Q: What does PBEsol on r²SCAN geometries give for Pd-site Bi in amorphous Pd80Si20 (mean over sites) (remark: not checked against measurements; a learned potential made the glass; some hops differ from the host atom's; sites were chosen for an easy hop of the host's atom)?
A: The solute–vacancy binding energy for an adjacent Pd vacancy (positive = attraction) is 0.47 eV.

Q: What does r²SCAN+rVV10 with PBEsol's Born charges and ε∞ give for anatase TiO2 with 1 Bi for Ti and 1 F for O in 16 formula units (lowest arrangement found, stress-free, space group P1, the ideal anatase cell's axes a ≤ b, single domain at 0 K and fixed strain) (remark: this method missed its lab check; functionals give different space groups; the cell is polar, so this may be a frozen ferroelectric's response)?
A: The lowest principal static dielectric constant is 28.5, the intermediate principal static dielectric constant is 49.1 and the max. principal static k-value is 64.6.

Q: What does PBEsol on rescaled r²SCAN geometries give for interstitial P in Pt in Fm-3m (most stable site, P next to 6 Pt, P taken from PH3 with release of H2) (remark: not checked against measurements; run without spin, though r2SCAN would give the crystal moments)?
A: The energy of solution ΔE_sol (ZPE not included) is 0.80 eV and the ZPE-corrected solution energy (ZPE from r2SCAN) is 0.64 eV.

Task: estimate the HSE06//r²SCAN+rVV10 result for the removal of one surface atom as H2O(g) on OH-terminated a-InGaZnO4 with 6.9 HCl/nm² adsorbed (rearranged structure) (1.16 nm² cell) (remark: not checked against measurements; a rebuilt layer, which a real surface needn't reach; an upper bound; one patch of a glass that a learned potential made).
Answer: minimum removal energy over the sites sampled, any ligands coming from the surface 0.59 eV

Task: estimate the PBEsol (partly with r²SCAN force constants) + T-matrix and Boltzmann transport result for nitrogen at an interstitial site in c-boron phosphide (charge -1, no free-carrier scattering, 1e20 defects/cm³) (remark: the same calculation in r2SCAN missed its lab check on dopants that give free carriers; may not be converged in the phonon mesh; from a small supercell, whose images affect the defect strongly; rough, as an atom is too loosely held to be harmonic).
Answer: phonon thermal conductivity degradation (T = 300 K) 47 % and thermal resistivity increment ΔW (300 K) 1.8 m K/kW

Q: What does HSE give for the lithium–nitrogen complex (Li_Mg–N_O) in B1 magnesium oxide (charge +1, spin 1/2, about C1 symmetry, nucleus: O with 5 Mg at 2.02 to 2.07 Å and 1 Li at 2.22 Å, 2.74 Å from the atom with the most spin) (remark: this charge is never the stable one)?
A: The ¹⁷O HFC principal value Aii (lowest in magnitude) is 0.82 MHz, the principal component of A(¹⁷O) with the second-largest magnitude is 0.92 MHz, the largest-magnitude principal value of the ¹⁷O hyperfine tensor is -8.90 MHz and the core-polarization contribution to the ¹⁷O isotropic hyperfine coupling constant is 2.44 MHz.

Q: What does harmonic transition-state theory on RPBE//rev-vdW-DF2 give for the reaction Cu(P(CH3)3)(Cp)* + H* → Cu(P(CH3)3)* + CpH* on Cu(111) (remark: only an estimate, as no saddle converged)?
A: The log10 of the forward rate constant in s⁻¹ at 200 °C, per site at unit coverages is 6.4, the log10 of the forward rate constant in s⁻¹ at 300 °C, per site at unit coverages is 7.6, the log10 of the forward rate constant in s⁻¹ at 400 °C, per site at unit coverages is 8.5 and the log10(k_rev/s⁻¹) at 300 °C, per site at unit coverages is 8.1.

Q: What does r²SCAN+rVV10//rev-vdW-DF2 give for the decomposition of *Mo(CH2CHCH2)4 to *Mo(CH2CHCH2)3 and *CH2CHCH2 on NH-modified Mo(110) (NH coverage 9.1 nm⁻²) (1.75 nm² cell) (remark: the same calculation in rev-vdW-DF2 missed its lab check on clean surfaces' barriers; the layer has a lower arrangement that the search missed; it binds differently on the clean surface)?
A: The ETS(covered) − ETS(clean), both relative to the gas phase is 0.90 eV.

Q: What does ωB97M-V//ωB97X-D3(BJ) give for the gas-phase conversion of Ru(NH2)2Cl2 to Ru(NH2)3Cl via protonolysis by NH3 with release of HCl (remark: this method missed its lab check on transition metals' reaction enthalpies)?
A: The 298 K reaction enthalpy is 42.6 kJ/mol, the ΔG_rxn (100 °C, 1 bar) is 48.0 kJ/mol, the ΔG_rxn (200 °C, 1 bar) is 48.8 kJ/mol, the ΔG_rxn (300 °C, 1 bar) is 49.5 kJ/mol and the ΔG_rxn (400 °C, 1 bar) is 49.9 kJ/mol.

Q: What does HSE06-D3(BJ)//r²SCAN+rVV10 give for the ligand transfer F* + BBr3 → Br* + BFBr2, which hands Br to a top La atom (originally bonded to 9 F) on LaF3(0001) (1.33 nm² cell) (remark: r2SCAN+rVV10 missed its lab check on barriers; a lower path may exist; a more strongly bound state lies off this path)?
A: The overall energy barrier, desorption included (largest energy rise from any state to any later state) is 1.38 eV.

Q: What does PBEsol on HSE06 geometries give for the tin–nitrogen complex (Sn_Hf–N_i) in monoclinic hafnia in P2_1/c (charge 0, spin 1/2, about C1 symmetry, nucleus: Sn with 5 O at 2.02 to 2.14 Å and 1 N at 2.09 Å, part of the defect, 2.09 Å from the atom with the most spin) (remark: the isotropic part lacks core polarization)?
A: The a_iso(¹¹⁹Sn) is 181 MHz and the axial component b of the tin-119 hyperfine tensor (A∥ = A_iso + 2b) is 4.89 MHz.

Q: What does r²SCAN molecular dynamics give for the recoil ejection of Cl from the surface of initially bare TiN(111), ending in Ti, then modified (N replaced by 3 Cl: 1.1 per nm²) (kick along the outward normal to the Cl atom, which has 3 Cl-Ti bonds to the surface and is outermost, 0.93 nm² cell at 0 K) (remark: not checked against measurements; from the kinematics of one elastic head-on hit from behind, so not a sputtering threshold)?
A: The E_min for He ions to deliver the threshold recoil is 14.3 eV, the E_min for Ne ions to deliver the threshold recoil is 5.65 eV, the E_min for Ar ions to deliver the threshold recoil is 5.25 eV, the E_min for Kr ions to deliver the threshold recoil is 6.26 eV, the E_min for Xe ions to deliver the threshold recoil is 7.81 eV and the minimum incident electron energy to transfer the threshold recoil energy is 78.4 keV.